crystal & space group & system & theory & remark & result \\
\hline
SiC & P63mc & interstitial Na at the C core of the basal 90° Shockley partial, 4H polytype, Burgers vector 1/3⟨1-100⟩, line along ⟨11-20⟩, glide plane (0001), core structure: glide set, with the single-period reconstruction, one defect per 12.3 Å of line & r²SCAN & - & shortest bond length of Na at the dislocation core in the +1 charge state 2.19 Å; Löwdin atomic charge of Na at the dislocation core (defect charge state +1) 0.81 e; distance from the dislocation core center to the most stable site, q = +1 2.6 Å; excess Voronoi volume of its most stable site in the clean dislocation core, for charge state +1 1.1 % \\
ZnO (zinc(II) oxide) & P6_3mc & sodium interstitial at a perfect basal screw dislocation with b = 1/3⟨11-20⟩, Burgers vector 1/3⟨11-20⟩, line along ⟨11-20⟩, core structure: shuffle set, in the middle of a six-membered ring, one defect per 12.9 Å of line & r²SCAN & - & nearest-neighbor distance of Na in bulk, q = +1 2.15 Å; Löwdin charge of Na in the bulk, charge state +1 0.68 e \\
C (carbon) & Fd-3m & Lomer edge dislocation with an Na interstitial, Burgers vector 1/2⟨110⟩, line along ⟨110⟩, glide plane (001), core structure: 5/7 ring, one defect per 10.1 Å of line & r²SCAN & the crystal between the cell's cores is strongly sheared & nearest-neighbor distance of Na in bulk, q = +1 1.73 Å; Löwdin charge of Na in the bulk, charge state +1 0.86 e \\